Calculated properties

| crystal | symmetry | case | theory | remark | result | observed |
|---|---|---|---|---|---|---|
| PdAu₂Sn₃ | R3̄c | - | AM05 | doubtful: it includes the strain energy of another functional's geometry | E_f -0.23 eV atom⁻¹ | - |
| α-PbBiVO₅ | - | neutral missing vanadium atom (Va(V)), supercell size: 32 atoms, reference: pure elements | BEEF-vdW | doubtful: it includes the strain energy of another functional's geometry | defect formation enthalpy ΔHf 13.46 eV | - |
| Pb5S2SeTe2 | Imm2 | (010) surface, 9.3 Å film | mTASK | - | EA 2.52 eV | - |
| m-ZrO₂ | - | Zr-site Ga (Ga(Zr)), 1 out of 8 | hybrid DFT (HSE06) | doubtful: it includes the strain energy of another functional's geometry | energy of substitution 8.63 eV | - |
| Li₂TiN₂(112̄0) | P3̄m1 | film 7.6 angstroms in thickness | hybrid DFT (HSE06) | - | EA 2.18 eV | - |
| MnNi₄Si₄Ge₂ | C2 | - | r2SCAN+rVV10 | doubtful: it includes the strain energy of another functional's geometry | formation energy referenced to the I4̄2m phases of MnNi₄Ge₆ and MnNi₄Si₆ 4.803 meV atom⁻¹ | - |
| ordered SnS₁.₅Se₀.₅ | C2/m | - | HSE06+D3 | - | calculated VBM–CBM gap 1.83 eV | - |
| P2WO8 | P-3m1 | sheet, 2 layers | r2SCAN+rVV10 | - | mean nearest-neighbour distance 1.555 Å; z_max − z_min of the atomic positions 12.12 Å; mean spacing of neighbouring layers 5.698 Å | - |
| La₂CuZn₄Al₃ | P4̄m2 | neutral Cu on the Al site (Cu(Al)) (5-fold site), 30-atom supercell | hybrid DFT (HSE06) | - | density of states within about 0.4 eV of the Fermi energy 0.425 states/eV per atom | - |
| ordered Mg₀.₅Zn₀.₅O(100) | P4/nmm | film 6.0 angstroms in thickness | HISS | doubtful: it includes the strain energy of another functional's geometry | surface energy 2.02 J m⁻² | - |
| Sc₂RuAl₃ | P6₃/mmc | Al-site Cd (Cd(Al)), 16.7% Cd doping | hybrid DFT (HSE06) | doubtful: the average over energy may be far from the value at the Fermi level itself, and can even change the other way | density of states within about 0.4 eV of the Fermi energy 0.454 states/eV per atom | - |
| stishovite (SiO₂) | P4₂/mnm | (101) surface plane, film 9.0 angstroms in thickness | DFT (r2SCAN) | - | E_vac − E_VBM 7.25 eV | SiO2 (amorphous): ionisation energy = 9.4 eV |
| Te(311) | Pm3̄m | film 9.5 angstroms in thickness | hybrid DFT (HSE06) | - | E_vac − EF 5.07 eV | Te (A8, P3121): work function = 4.73 eV (thermionic) |
| HfZr4Ti2N7 | R3m | C substituting for N (site 2 of 7), 4.76% C | DFT (r2SCAN) | - | density of states within about 0.4 eV of the Fermi energy 0.347 states/eV per atom | - |
| Mn₂Co₃Al | Cmmm | - | r2SCAN+rVV10 | - | E_f -0.31 eV atom⁻¹ | - |
| Bi₂Sb₂AsP₃ | Cm | - | DFT (r2SCAN) | - | calculated VBM–CBM gap 0.00 eV | - |
| ordered Mg₀.₂Hg₀.₈O | I4/m | - | DFT (r2SCAN) | - | mass per unit volume 10.91 g/cm^3; mean nearest-neighbour distance 2.197 Å; lattice constant a 7.792 Å; unit-cell parameter c 4.545 Å; average distance between Hg and its 6 nearest neighbours 2.487 Å | - |
| Cu3Ge | P63/mmc | (10-11) surface, 12.2 Å film | vdW-DF2 | - | density of states within about 0.2 eV of the Fermi energy 0.309 states/eV per atom | - |
| LaYAgZn(110) | F4̄3m | film 7.7 angstroms in thickness | DFT-PBEsol | - | density of states within about 0.2 eV of the Fermi energy 1.150 states/eV per atom | - |
| AgCuZnGeTe₄ | I4̄ | Zn-site Cd (Cd(Zn)), 1 out of 5 | v2-sregTM | - | density of states within about 0.4 eV of the Fermi energy 0.153 states/eV per atom | - |
| Sc4C3 | I-43d | Y substituting for Sc, 1 in 32 | r2SCAN+SOC | - | calculated widest gap in the density of states around EF 0.588 eV; calculated E_LUMO − E_HOMO 0.588 eV | - |
| InGa3P2As2 | Amm2 | Sn substituting for As, 1 in 8 | DFT (r2SCAN) | - | calculated widest gap in the density of states around EF 0.378 eV; calculated E_LUMO − E_HOMO 0.000 eV | - |
| Ni3Ge2 | R-3m | (0001) surface, 12.2 Å film | HISS | - | density of states within about 0.2 eV of the Fermi energy 0.379 states/eV per atom | - |
| La₃Bi₂Te | P3̄m1 | neutral Te interstitial (Teᵢ), supercell size: 24 atoms, reference: pure elements | PET-OMat-S (machine-learned potential) | - | defect formation enthalpy ΔHf 1.59 eV | - |